Simulation summary

Q: What does r2SCAN+rVV10 give for an O atom (in O3Ru; bonded to Ru) of reacted RuO4 (split into O2Ru (on Al and Ru) and 2 × O (on Al and Ru)) on pristine RuAl (110) facet (adsorbed at an areal density of 1.00/nm²) (remark: other products may be lower)?
A: The O–Ru bond length is 1.67 Å and the height h above the top non-H atom of the adsorbate-free slab is 3.5 Å.

Task: estimate the PBE0-D3(BJ)//ωB97X-D3(BJ) result for the gas-phase dissociative electron attachment e⁻ + Ga(allyl)3 → Ga(allyl)2⁻ + allyl (remark: not checked against measurements).
Answer: thermochemical threshold Eth(0 K) 0.75 eV